We ran optB88-vdW//rev-vdW-DF2 on the reaction Si2H6* → 2 SiH3* on Rh(111) precovered with 4.0 Cl per nm² (1.01 nm² cell) (remark: the same calculation in rev-vdW-DF2 missed its lab check on clean surfaces' barriers; it may split as it lands; the path may rise further; only an estimate, as no saddle converged; further bonds break past the saddle) and found that its ETS − EIS, with the adsorbed reactant as initial state is 0.04 eV.